Crystal; System; Theory; Remark; Result
N occupying the oxygen site in underdense a-InGaZnO4 (ρ = 5.24 g cm⁻³); O site originally coordinated by two Ga at 1.81 and 1.86 Å and one Zn at 2.00 Å; HISS; "a learned potential made the glass; not checked against measurements, and a related check on crystals missed; one site in one model; includes a lasting rearrangement of the glass"; "(+/−) CTL below the CBM 1.27 eV; (+/−) CTL above the VBM 2.21 eV"
amorphous indium gallium oxide (1:1 In:Ga) with one O replaced by Cl; on O site, pre-defect bond distances 2.02 Å to Ga and 2.09/2.17/2.33 Å to In; r²SCAN; "a learned potential made the glass; not checked against measurements; one site in one model; the ion has left its site, so it's more like an interstitial near a neutral vacancy"; (+/−) CTL below the CBM -0.32 eV